Formula  Symmetry  System  Functional  Volume [Å³ per atom]
rhombohedral Al$_{6}$Si$_{5}$  R$\bar{3}$c  +1% uniaxial strain along [0001]  hybrid DFT (HSE06)  19.2
trigonal HfTiAsSb  P3m1  P3m1 order with 38% unlike pairs  DFT (r2SCAN)  20.6